Calculated properties

crystal; case; theory; remark; result
reaction AlH3(N(CH3)3)* → AlH2(N(CH3)3)* + H* on Al/Ni-terminated NiAl(110) precovered with 3.0 Me-amd per nm²; 1.64 nm² cell, Me-amd: N,N'-dimethylacetamidinate; rev-vdW-DF2; getting through the layer probably has a higher barrier; "aluminum-hydrogen distance in the activated complex (bond being broken) 2.39 Å; magnitude of the TS imaginary frequency with the slab atoms held fixed 253 cm⁻¹; net adsorbate charge at the transition state from Bader analysis -0.02 e; zero-point energy contribution to the forward activation barrier 0.02 eV"
H3PO4-assisted hydrolysis of the Si–O bond in SiF3-OTi(OH)3 (titanium silicate cluster model) in aqueous solution; extra explicit waters: 3, etchant: 1 M, mechanism: associative; r²SCAN-D4/SMD//B3LYP-D4; "this method missed its lab check; includes the metal's uptake of water; the metal may hold too few waters; forms with a further bridge, which can be much lower, were left out"; "Gibbs energy of the third reaction intermediate (adduct) minus the summed Gibbs energies of the individual reactants at 25 °C -2.7 kJ/mol; Gibbs free energy of TS4 (Si–O cleavage and H transfer) relative to the separated reactants at 25 °C 33.5 kJ/mol; G_rel of the product complex (25 °C, reference: infinitely separated reactants) 6.7 kJ/mol"
Co/Ru(0001) (single adatom, B step, triangular microfacet); -; transition-state theory on PBEsol; the same calculation in r2SCAN+rVV10 missed its lab check on barriers; "intralayer hop rate per path on the terrace, 25 °C 7.1e+06 s⁻¹; intralayer hop rate per path on the terrace, 100 °C 9.9e+07 s⁻¹; intralayer hop rate per path on the terrace, 250 °C 2e+09 s⁻¹; intralayer hop rate per path on the terrace, 400 °C 1e+10 s⁻¹"
amorphous Ga-Zn oxide (Ga:Zn = 2:1); "O atom (bonded to 2 Ga and 1 Zn; 3.03 Å from the defect) at an O vacancy holding one H (charge +1; as H on metal; the missing O was bonded to 2 Ga and 1 Zn; nearest metals Ga at 1.6 Å, Zn at 1.9 Å, Ga at 2.1 Å, Zn at 3.4 Å and Zn at 3.7 Å)"; DFT-r2SCAN; "such values missed their lab check; a learned potential made the glass"; "C_Q(¹⁷O) -4.95 MHz; EFG asymmetry parameter η 0.83"